Calculated properties

| Compound | Functional | Initial-state Ge-Si bond length for the ligand that is lost [Å] | sum of Wiberg-Mayer bond orders to the leaving ligand | Relaxed force constant (1/compliance constant) of the scissile bond [N/m] | q_Bader(leaving ligand) in the reactant [e] | Vertical electronic dissociation energy (unrelaxed fragments) [kJ mol⁻¹] |
|---|---|---|---|---|---|---|
| gas-phase reaction Ge(SiCl3)Cl3 → GeCl3 + SiCl3 | PBE0-D3(BJ) | 2.379 | 0.77 | 165 | 0.22 | 280 |